Computed values

r2SCAN+rVV10 predicts that LiCeBr<sub>5</sub> (space group C2/c) has an energy spacing of the two uppermost valence bands of 0.01 eV.